Computed values

KMgPCl6 (No. 149) by HSE06 -> calculated smallest direct gap 4.101 eV
Cu2ZnSnS3Se (No. 1), [010] axis strained uniaxially by +1% by PBEsol+D3 (remark: doubtful: the gap is so narrow that the bands may be crossed or inverted) -> calculated smallest direct gap 0.040 eV
Ti-Pd-Pb compound TiPdPb (No. 216), constrained to the TiPdSn lattice by TASK -> calculated smallest direct gap 1.289 eV
H2CdO2 (No. 8) by HSE06 -> calculated smallest direct gap 3.548 eV